Formula & Space group & Case & Functional & Remark & Ionization potential [eV] & expt. \\
\hline
Sc3AlN4 & R-3m & (11-20) surface, 7.8 Å film & HSEsol & doubtful: the step to a band edge, which was taken from another method's bands, may not hold here & 3.92 & - \\
aragonite-type SrCO$_{3}$ & - & (001)-oriented surface, slab thickness = 12.6 Å & LAK & - & 4.82 & - \\
4H-SiC & - & (10$\bar{1}$0)-oriented surface, H-capped slab of thickness 10.7 Å & PBE & - & 4.98 & - \\
cubic GaAs & - & (110)-oriented surface, slab thickness = 6.0 Å & PBEsol & - & 5.00 & ionisation energy 5.47 eV ((110) face, 300 K, photoelectric threshold) \\